compound, space group, case, method, remark, result
SnHf2MoS8, #12, -, r2SCAN+SOC, -, electronic DOS in a window of about ±0.4 eV centered on the Fermi energy 0.376 states/eV per atom
Sr2Ca6Ir, Fm-3m, "Pt substituting for Ir, 1 in 4", HSE06 hybrid DFT, -, electronic DOS in a window of about ±0.4 eV centered on the Fermi energy 0.760 states/eV per atom
Ca5Ir3O12, #189, "Ga atom occupying a Ca lattice site (6-fold site), substituted fraction x = 1/10", r2SCAN meta-GGA, -, electronic DOS in a window of about ±0.4 eV centered on the Fermi energy 0.500 states/eV per atom
(100)-oriented ordered YAs0.2Sb0.8 surface, #139, 6.4 Å slab, r2SCAN meta-GGA, -, electronic DOS in a window of about ±0.2 eV centered on the Fermi energy 0.377 states/eV per atom
SrCa5S6, C2/m, "Sb substituting for S (site 1 of 2), 1 in 18", DFT (PBEsol), -, total magnetization of the cell 1 Bohr magnetons; largest single-site spin moment (m_max) 0.399 Bohr magnetons
(110)-oriented LaSc5Zn4 surface, #123, 4.7 Å slab, r2SCAN meta-GGA, -, surface energy per unit area 1.3 J/m²
Ga6P3AsSb2, #156, "neutral Ga vacancy defect (site 4 of 6), 36-site supercell", revM11, doubtful, total magnetization of the cell 1 Bohr magnetons
Pd8As2P, C2/m, "(100) surface, 6.7 Å film", r2SCAN meta-GGA, -, mean distance to the closest neighbouring atom 2.460 Å; slab thickness d between the centres of the outermost atoms 4.956 Å; min. internuclear distance 2.388 Å
(110)-oriented Y2AuZn surface, #225, 5.0 Å slab, r2SCAN meta-GGA, -, electronic DOS in a window of about ±0.2 eV centered on the Fermi energy 0.996 states/eV per atom
NbPtS4, #164, "Cl atom occupying a S lattice site (next to 3 Nb), substituted fraction x = 1/16", rVV10, -, electronic DOS in a window of about ±0.4 eV centered on the Fermi energy 0.351 states/eV per atom
Cr3B2, #127, -, MVS, -, electronic DOS in a window of about ±0.4 eV centered on the Fermi energy 0.817 states/eV per atom
ZrBr2I2, #2, "neutral Cu interstitial, 30-site supercell", PBE0, doubtful, calculated largest spacing between adjacent energy levels near the Fermi level 1.763 eV
ordered Mg0.5Zn0.5Ag, #225, "Pb atom occupying a Mg lattice site, substituted fraction x = 1/8", HSE12, -, electronic DOS in a window of about ±0.4 eV centered on the Fermi energy 0.205 states/eV per atom
TlCdAsBr6, P312, "(11-20) surface, 10.4 Å film", HISS+SOC, -, calculated band gap E_g 4.1 eV
(010)-oriented WPt2 surface, #71, 9.9 Å slab, HSE06 hybrid DFT, -, calculated band gap E_g 0.0 eV
HfAu2Al, #194, -, r2SCAN meta-GGA, -, calculated band gap E_g 0.0 eV